Computed values

wurtzite CdSe was studied in r2SCAN, where its calculated smallest direct gap equals 1.165 eV. Experiment gives it a band gap of 1.8 eV (hexagonal).